Calculated properties

Task: estimate the r2SCAN + SOC result for chalcostibite CuSbS2 (No. 62) (remark: The undoped crystal's own electrons and holes change the coefficient by 10 μV/K or more up to 10¹⁹ per cm³ at 900 K, and the second set's often at heavier doping and lower temperature too. Those values, of which some even have their sign reversed, hang on the gap, and on giving electrons and holes the same relaxation time. r2SCAN usually makes a gap too narrow. HSE06 gives these bands a gap of 1.60 eV).
Answer: intrinsic conductivity per unit relaxation time (σ/τ) at T = 600 K 0.0014 ×10¹⁸ per Ω m s and intrinsic conductivity per unit relaxation time (σ/τ) at T = 900 K 0.060 ×10¹⁸ per Ω m s

Q: What does r2SCAN + SOC give for monoclinic La5O2NS4 (No. 12)?
A: The intrinsic carrier density at 900 K is 6.9e+15 cm^-3.